DFT results

Within DFT (r2SCAN), BaSrBi4S12 (space group C2/m, no. 12) is found to have an energy of mixing from BaBi2S6 and SrBi2S6 in the P-31m structure of 3.316 meV/atom.